Within MN15-L, VPt3 in Pm-3m (-1% uniaxial strain along [111]) is found to have a DOS within ~0.2 eV of E_F of 1.004 states/eV per atom, a degree of spin polarisation around E_F of 68.12 % and a max. atomic spin moment m_s of 2.040 μ_B. Measurements on unstrained VPt3 (phase not stated) find an ordered moment of 1 μB (for V, 1.7 K, atomically ordered).
Ca2LaSc in No. 99 (at the lattice parameters of Ca2LaY) was studied in r²SCAN+D3(BJ), where its DOS within ~0.2 eV of E_F equals 1.268 states/eV per atom and its average Fermi velocity equals 1.384 10⁵ m/s.